## ZrO₂(1̄11) (monoclinic, hydroxylated, bridging OH at 4.5 nm⁻²), surface Zr atom (bonded to 8 O; 1.9 Å below the adsorbate-free surface's top heavy atom) beside intact adsorbed BCl3, areal coverage of 0.75 per square nanometer
r2SCAN+rVV10 results
remark: a bond of the surface opens
length of the shortest zirconium–oxygen bond: 2.08 Å
maximum bond distance r_max(Zr–O): 2.32 Å